First-principles data

Compound & Symmetry & Theory & CIELAB lightness L* & a* (CIELAB colour) & CIELAB yellow-blue coordinate b* & C* (CIELAB color) \\
\hline
AgYYbS$_3$ & C2/m & r²SCAN & 54 & 0.00 & -6 & 6 \\
In$_3$Pd$_{12}$Hf & P4/mmm & r²SCAN & 85 & -3 & 7 & 8 \\